compound, functional, remark, result
"germanium containing 10^20.45 gallium atoms per cm³, grown in a 10^−4 bar hydrogen atmosphere at 600 °C and then heat-treated at 600 °C", our DFT code (r2SCAN), an upper limit, common logarithm of the compensating charge per cubic centimetre 12
"CuGaO2 doped to 10^19.59 cm⁻³ with magnesium, grown at 410 °C in 10^−1 bar of hydrogen with anion and copper shares of 0.62 and 1 respectively, and subsequently annealed at 410 °C", our DFT code (r2SCAN), "hydrogen from H2 or its compound with the anion, whichever gives it the lower chemical potential; an upper limit", common logarithm of the compensating charge per cubic centimetre 12
"GaAs, doped with 10^17 cm⁻³ Cd, grown at 700 °C with anion share 0.4", our DFT code (r2SCAN), an upper limit, common logarithm of the compensating charge per cubic centimetre 12
"crystal of WSe2 grown at anion share 0.5 and a temperature of 1100 °C, with niobium doping of 10^20.7 per cm³", HSE06 defect energies with mass action, an upper limit, common logarithm of the compensating charge per cubic centimetre 12
"crystal of Cu2O grown at anion share 0.25 and a temperature of 800 °C, with lithium doping of 10^16 per cm³", our DFT code (r2SCAN), -, common logarithm of the compensating charge per cubic centimetre 15.54
CuGaS2 co-doped with 10^19 cm⁻³ Be and 10^19.1 cm⁻³ Ge and grown at 600 °C with an anion share of 1 and a Cu share of 0.9, VASP (PBEsol), -, common logarithm of the compensating charge per cubic centimetre 17.97; thermodynamic supersaturation -0.213 eV
"CdTe with a ZnTe content of 25% and arsenic doping of 10^17.4 cm⁻³, for a growth temperature of 420 °C and an anion share of 0.2", VASP (PBEsol), an upper limit, common logarithm of the compensating charge per cubic centimetre 12
silicon containing 10^18 indium atoms per cm³ and grown at 1050 °C, our DFT code (r2SCAN), an upper limit, common logarithm of the compensating charge per cubic centimetre 12
"crystal of ZnTe grown at anion share 1 and a temperature of 500 °C, with lithium doping of 10^15.9 per cm³", our DFT code (r2SCAN), an upper limit, common logarithm of the compensating charge per cubic centimetre 12
"WS2 with a MoS2 content of 5% and niobium doping of 10^20.46 cm⁻³, for a growth temperature of 900 °C and an anion share of 0.7", VASP (PBEsol), an upper limit, common logarithm of the compensating charge per cubic centimetre 12
sample of SnS grown at 350 °C (anion share 1) with 10^16.5 Na and 10^19.4 Pb dopant atoms per cubic centimeter, VASP (PBEsol with hybrid band edges), an upper limit, common logarithm of the compensating charge per cubic centimetre 12
"crystal of GaAs with zinc doping of 10^19.18 per cm³, thermally annealed at 450 °C following 550 °C growth at anion share 0.5 under hydrogen at 10^−1 bar", VASP (PBEsol), an upper limit, common logarithm of the compensating charge per cubic centimetre 12
silicon containing 10^18 boron atoms per cm³ and grown at 650 °C, our DFT code (r2SCAN), an upper limit, common logarithm of the compensating charge per cubic centimetre 12
"Ge with 10% Si, doped with 10^20.47 cm⁻³ Ga, grown at 400 °C", "HSE (25% exact exchange in Si, 33% in Ge) defect energies with mass action", an upper limit, common logarithm of the compensating charge per cubic centimetre 12
"crystal of GaAs grown at anion share 0.6 and a temperature of 420 °C, with zinc doping of 10^18.24 per cm³", HSE (33% exact exchange) defect energies in mass action, an upper limit, common logarithm of the compensating charge per cubic centimetre 12
"BAs, doped with 10^19.3 cm⁻³ Be, grown at 750 °C with anion share 1 and 10^−2 bar of hydrogen, annealed at 750 °C", VASP (PBEsol), an upper limit, common logarithm of the compensating charge per cubic centimetre 12
"crystal of MoTe2 grown at anion share 0.6 and a temperature of 475 °C, with tantalum doping of 10^18.5 per cm³", VASP (PBEsol with hybrid band edges), an upper limit, common logarithm of the compensating charge per cubic centimetre 12
"crystal of MoSe2 grown at anion share 0.7 and a temperature of 1100 °C, with niobium doping of 10^20.67 per cm³", HSE06 defect energies with mass action, an upper limit, common logarithm of the compensating charge per cubic centimetre 12
"crystal of MoS2 grown at anion share 0.7 and a temperature of 480 °C, with niobium doping of 10^18.3 per cm³", VASP (PBEsol with hybrid band edges), an upper limit, common logarithm of the compensating charge per cubic centimetre 12
"crystal of SnO grown at anion share 1 and a temperature of 400 °C, with lithium doping of 10^17.5 per cm³", HSE (33% exact exchange) defect energies in mass action, an upper limit, common logarithm of the compensating charge per cubic centimetre 12
"crystal of AlN with magnesium doping of 10^17.85 per cm³, thermally annealed at 800 °C following 1400 °C growth at anion share 1 under hydrogen at 10^−1 bar", our DFT code (r2SCAN), "hydrogen from H2 or its compound with the anion, whichever gives it the lower chemical potential; an upper limit", common logarithm of the compensating charge per cubic centimetre 12
"crystal of WS2 grown at anion share 0.85 and a temperature of 1100 °C, with niobium doping of 10^20.43 per cm³", HSE06 defect energies with mass action, an upper limit, common logarithm of the compensating charge per cubic centimetre 12
"BP, doped with 10^18.5 cm⁻³ Be, grown at 1000 °C with anion share 0 and 10^−1 bar of hydrogen, annealed at 600 °C", VASP (PBEsol), an upper limit, common logarithm of the compensating charge per cubic centimetre 12
"CuGaSe2 (dopant: As, doping density: 10^19.5/cm³, growth: 950 °C at anion share 0.7 and Cu share 1)", our DFT code (r2SCAN), -, common logarithm of the compensating charge per cubic centimetre 19.63; thermodynamic supersaturation 0.187 eV